First-principles data

| Formula | Space group | Method | V/N [Å³/atom] |
|---|---|---|---|
| monoclinic barium calcium uranium oxide Ba₂CaUO₆ | P2₁/c | r2SCAN | 16.4 |
| tetragonal RuZnSn₄ intermetallic | I4/mcm | r2SCAN | 20.9 |
| rhombohedral cesium silver phosphide Cs₃Ag₃P₂ | R3̄m | r2SCAN | 31.8 |
| hexagonal calcium zinc silicide CaZnSi | P6̄m2 | r2SCAN | 21.4 |
| ZrCuBi | F-43m | PBE | 22.2 |
| KLuTe2 | R-3m | r2SCAN+rVV10 | 33.7 |
| orthorhombic Pb₂SICl | Pnma | r2SCAN+rVV10 | 31.8 |
| trigonal Al(TeO₃)F | P3 | r2SCAN | 17.6 |
| cubic magnesium palladium arsenide MgPd₂As | Fm3̄m | r2SCAN | 15.6 |
| tetragonal cesium copper phosphide CsCu₆P₂ | P4/mmm | PBE | 18.5 |
| SrRh3B2 | P6/mmm | PBEsol | 13.2 |
| orthorhombic lithium calcium copper phosphide LiCa₂CuP₂ | Pnma | r2SCAN | 18.8 |